DFT (PBEsol) predicts that SnCuLa (P6_3mc, No. 186) has a net magnetic moment μ of 0.00 Bohr magnetons per atom.
DFT (PBE) gives MgH (Fm-3m, No. 225) a calculated density of 1.79 g/cc, a decomposition energy (negative if stable) of 362 meV per atom, an atomisation energy per atom of 1.66 eV per atom and a density of states at the Fermi energy of 0.43 per eV per atom.
hybrid DFT (HSE06) gives Zn3LiKO4 (Cm, No. 8) a mean atomic volume of 12.4 A^3/atom.
DFT (r2SCAN) gives Pa2AsP (R-3m) a mean atomic volume of 23.1 A^3/atom.
r2SCAN+rVV10 gives CsSb2Br5Cl2 (Fmm2, No. 42) a net magnetic moment μ of 0.00 Bohr magnetons per atom.
hybrid DFT (HSE06) predicts that Ba4LiSb3O12 (Im-3m, No. 229) has a calculated band gap of 3.51 eV.
DFT (r2SCAN) gives BiAuLi (F-43m, No. 216) a width of the transparency window above the lowest plasmon of 0.01 eV, a width of the photon-energy range with indefinite permittivity of 0.00 eV, a C*ab of 17, a CIE L* of 71, a redness (a*) of 2 and a yellowness (b*) of 17.
an independent-particle absorption spectrum (r2SCAN, shifted to HSE06's gap) gives B3AsSe6 (Pa-3) (gap: HSE06, wavelength: 405, thickness: 500) a calculated blueshift of the optical absorption onset from the electronic band gap of 0.18 eV, a refractive index at 405 nm of 2.63 and a birefringence (λ = 405 nm) of 0.000.